PdPb2 (I4/mcm, No. 140), at 1 GPa / DFT (PBE) / electronic density of states near the Fermi level (within about 0.2 eV) 0.483 states/eV per atom
Mg2AsTe2 (P6_3/mmc, No. 194) / DFT (PBEsol) / electronic density of states near the Fermi level (within about 0.2 eV) 0.685 states/eV per atom
rocksalt NbC / r2SCAN meta-GGA / electronic density of states near the Fermi level (within about 0.2 eV) 0.353 states/eV per atom / mean magnitude of the group velocity on the Fermi surface 8.446 10⁵ m/s
HfTa4C5 (Immm, No. 71) / LAK / electronic density of states near the Fermi level (within about 0.2 eV) 0.244 states/eV per atom
Ce2MnN2Cl2 (I4/mmm), +1% uniaxial strain along [001] / DFT (PBEsol) (remark: doubtful) / electronic density of states near the Fermi level (within about 0.2 eV) 1.480 states/eV per atom / spin polarisation near the Fermi level 60.09 %
Bi2TiScO6 (Amm2, No. 38), in the Bi2TiAlO6 lattice / r2SCAN+rVV10 / electronic density of states near the Fermi level (within about 0.2 eV) 0.296 states/eV per atom
Fe2O3 (R-3c, No. 167) / DFT (PBEsol) / electronic density of states near the Fermi level (within about 0.2 eV) 0.792 states/eV per atom / spin polarisation near the Fermi level -98.52 % / maximum site-projected spin moment 0.939 μ_B; vs measured: Fe2O3 (α, corundum, R-3c): ordered moment 5 μB (for Fe)
TaV2MoO6 (R3, No. 146), [0001] axis strained uniaxially by -0.5% / DFT (PBE) / electronic density of states near the Fermi level (within about 0.2 eV) 0.462 states/eV per atom / spin polarisation near the Fermi level 75.62 % / maximum site-projected spin moment 1.474 μ_B / total energy per atom referenced to zero strain 0.157 meV/atom / uniaxial tensile stress (negative in compression) -1.068 GPa
HfNiGe2Si2 (C2, No. 5) / r2SCAN meta-GGA / electronic density of states near the Fermi level (within about 0.2 eV) 0.513 states/eV per atom
Ba2RuNbO6 (P4/mmm, No. 123), [110] axis strained uniaxially by +2% / WC / electronic density of states near the Fermi level (within about 0.2 eV) 0.332 states/eV per atom / spin polarisation near the Fermi level -18.15 % / maximum site-projected spin moment 0.714 μ_B
Ti2MoN3 (Immm, No. 71), at 4 GPa / DFT (PBEsol) / electronic density of states near the Fermi level (within about 0.2 eV) 0.447 states/eV per atom
Hf7V (P-6m2, No. 187) / BLYP (remark: doubtful) / electronic density of states near the Fermi level (within about 0.2 eV) 1.197 states/eV per atom
GeSn2 (P-3m1, No. 164) / r2SCAN meta-GGA / electronic density of states near the Fermi level (within about 0.2 eV) 0.079 states/eV per atom
La6CdInC2 (P4/mmm), +0.8% biaxial strain in the (110) plane / DFT (PBEsol) / electronic density of states near the Fermi level (within about 0.2 eV) 1.013 states/eV per atom / total energy per atom referenced to zero strain 1.137 meV/atom / mean in-plane stress σ_∥ (positive = tensile) 0.826 GPa
B2 CoFe (Pm-3m, No. 221) / PW91 (remark: doubtful) / electronic density of states near the Fermi level (within about 0.2 eV) 3.071 states/eV per atom / mean magnitude of the group velocity on the Fermi surface 1.773 10⁵ m/s / spin polarisation near the Fermi level -18.18 % / maximum site-projected spin moment 1.136 μ_B; vs measured: ordered moment 2.9 μB (for Fe, ordered alloy, neutron diffraction and magnetometer)
PbSi3C2Ge2 (Amm2, No. 38) / r2SCAN meta-GGA / electronic density of states near the Fermi level (within about 0.2 eV) 0.225 states/eV per atom
RuCoAl2 (P4/mmm, No. 123), [110] axis strained uniaxially by -1% / r2SCAN meta-GGA / electronic density of states near the Fermi level (within about 0.2 eV) 0.432 states/eV per atom / mean magnitude of the group velocity on the Fermi surface 5.342 10⁵ m/s
CuGaS2 (P3m1, No. 156), +2% biaxial strain parallel to (0001) / DFT (PBE) / electronic density of states near the Fermi level (within about 0.2 eV) 0.140 states/eV per atom
HfNbN2 (C2/m, No. 12) / r2SCAN meta-GGA / electronic density of states near the Fermi level (within about 0.2 eV) 0.326 states/eV per atom
AlCu (P-6m2, No. 187), [1-100] axis strained uniaxially by +2% / DFT (PBE) / electronic density of states near the Fermi level (within about 0.2 eV) 0.244 states/eV per atom / mean magnitude of the group velocity on the Fermi surface 8.619 10⁵ m/s / total energy per atom referenced to zero strain 1.371 meV/atom / uniaxial tensile stress (negative in compression) 1.599 GPa
Cd3PBi (Cmme, No. 67), at 2 GPa / DFT (PBE) (remark: doubtful) / electronic density of states near the Fermi level (within about 0.2 eV) 0.311 states/eV per atom
La2In (P63/mmc) / revPBE / electronic density of states near the Fermi level (within about 0.2 eV) 1.468 states/eV per atom
Ta2TiC3 (P-3m1, No. 164) / DFT (PBEsol) / electronic density of states near the Fermi level (within about 0.2 eV) 0.310 states/eV per atom
AgAs2 (I4/mcm, No. 140) / DFT (PBE) / electronic density of states near the Fermi level (within about 0.2 eV) 0.378 states/eV per atom / energy relative to the Pnnm phase 118.7 meV/atom
InBNSb (P3m1) / DFT (PBEsol) / electronic density of states near the Fermi level (within about 0.2 eV) 0.138 states/eV per atom / Voigt–Reuss–Hill shear modulus 45.41 GPa / Young's modulus (Voigt–Reuss–Hill average) 117.8 GPa / C11 171.2 GPa / C12 71.94 GPa / C13 38.86 GPa
infinite-layer CaCoO2 (P4/mmm, No. 123), [100] axis strained uniaxially by -1% / DFT (PBE) / electronic density of states near the Fermi level (within about 0.2 eV) 0.765 states/eV per atom / mean magnitude of the group velocity on the Fermi surface 2.692 10⁵ m/s / spin polarisation near the Fermi level -73.61 % / maximum site-projected spin moment 1.666 μ_B / total energy per atom referenced to zero strain 0.704 meV/atom / uniaxial tensile stress (negative in compression) -1.599 GPa
Mn2AuZn (P4/mmm, No. 123), uniaxial strain ∥ [110]: +2.25%, transverse dimensions constant / WC (remark: not the ground state) / electronic density of states near the Fermi level (within about 0.2 eV) 0.559 states/eV per atom / mean magnitude of the group velocity on the Fermi surface 4.837 10⁵ m/s / spin polarisation near the Fermi level -41.56 % / maximum site-projected spin moment 3.800 μ_B
Ni2Au2CdGe (P-6m2, No. 187) / revPBE / electronic density of states near the Fermi level (within about 0.2 eV) 0.626 states/eV per atom
PtAgPb (Imma, No. 74), [010], [100] shear strain component = +0.75% / DFT-LDA / electronic density of states near the Fermi level (within about 0.2 eV) 0.645 states/eV per atom / total energy per atom referenced to zero strain 0.060 meV/atom / shearing stress (τ) 0.142 GPa
MoReS4, 2D form / DFT-LDA / electronic density of states near the Fermi level (within about 0.2 eV) 0.508 states/eV per atom
ZrVN2 (P4/mmm, No. 123), at 2.5 GPa / revPBE / electronic density of states near the Fermi level (within about 0.2 eV) 0.709 states/eV per atom / spin polarisation near the Fermi level 41.79 % / maximum site-projected spin moment 0.899 μ_B
Pb2Ge3Si3 (Cm, No. 8) / r2SCAN meta-GGA (remark: doubtful) / electronic density of states near the Fermi level (within about 0.2 eV) 0.038 states/eV per atom